* H-transfer step from adsorbed CH<sub>3</sub>CHCHC to the Ru(10-15) surface, CH<sub>3</sub>CHCHC* → CH<sub>3</sub>CCHC* + H*: optB88-vdW//rev-vdW-DF2 (remark: the same calculation in rev-vdW-DF2 missed its lab check) activation barrier from the adsorbed reactant 0.31 eV
* dissociation of adsorbed SiH<sub>2</sub>F<sub>2</sub> into SiH<sub>2</sub>F* and F* on Si-terminated t-WSi<sub>2</sub>(112) (tetragonal): RPBE//rev-vdW-DF2 activation barrier from the adsorbed reactant 0.77 eV, energy of the transition state relative to the gas-phase reactant 0.86 eV
* dissociation of adsorbed CH<sub>3</sub>N into CH<sub>3</sub>* and N* on Si-terminated t-MoSi<sub>2</sub>(112) (tetragonal): r2SCAN+rVV10//rev-vdW-DF2 (remark: the same calculation in rev-vdW-DF2 missed its lab check) activation barrier from the adsorbed reactant 2.15 eV
* Br-transfer step from adsorbed WOBr<sub>2</sub> to the W(110) surface, WOBr<sub>2</sub>* → WOBr* + Br*: optB88-vdW//rev-vdW-DF2 (remark: the same calculation in rev-vdW-DF2 missed its lab check; an earlier saddle may be higher; the top lies below the separated reactants or products) activation barrier from the adsorbed reactant -0.06 eV